{"compound": "SrHgPb", "space_group": "P63/mmc, hexagonal", "method": "r2SCAN, from the optical spectrum", "ħω_p (Drude) [eV]": 2.06}
{"compound": "Mg2Sb", "space_group": "F-43m, cubic", "method": "r2SCAN, from the optical spectrum", "ħω_p (Drude) [eV]": 5.98}